Computed values

[DFT-HSE06] amorphous Al2O3 film on amorphous InGaZn4O7, Zn atom (bonded to 3 O at 1.95 to 2.15 Å and 1 C at 2.13 Å; bonded to the added C; 2.0 Å into the amorphous InGaZn4O7 from the interface) at C on O's site with added H (charge 0; spin moment 1 μB; 1.4 Å into the amorphous InGaZn4O7 from the interface) in a stack (remark: one small model of the interface; includes a wider rearrangement of the stack; atoms move off their sites): intrinsic-atomic-orbital (IAO) charge of Zn (ground state) = 1.44 e
[DFT-HSE06] amorphous HfO2 on amorphous InGaZn4O7, Zn atom (bonded to 4 O at 1.93 to 2.03 Å; 2.7 Å from the defect's centre; 0.3 Å into the amorphous HfO2 from the interface) at an O vacancy (charge +2; 2.0 Å into the amorphous InGaZn4O7 from the interface) in a stack (remark: one small model of the interface; includes a wider rearrangement of the stack; atoms move off their sites): intrinsic-atomic-orbital (IAO) charge of Zn (ground state) = 1.51 e